Li4H8O4IBr2Cl (No. 6) by DFT-PBEsol => mean Br–neighbor distance (2 nearest neighbors) 2.307 Å, mean I–neighbor distance (2 nearest neighbors) 2.424 Å
Cs2PbCdBr3Cl3 (No. 65) by DFT-PBE => mean Br–neighbor distance (2 nearest neighbors) 2.891 Å